Calculated properties

Task: estimate the SevenNet-0 (machine-learned potential) result for LuMn₂O₆ in P-31m, no. 162.
Answer: K_0 145 GPa

Task: estimate the HSE06 hybrid DFT result for Ba₂AlNbO₆ in Fm-3m, no. 225.
Answer: K_0 176 GPa

Q: What does r2SCAN meta-GGA give for Ba₂Sb in Fm-3m, no. 225?
A: The K_0 is 26 GPa.

Task: estimate the DFT (PBEsol) result for TiSiO4 in Cmmm.
Answer: K_0 257 GPa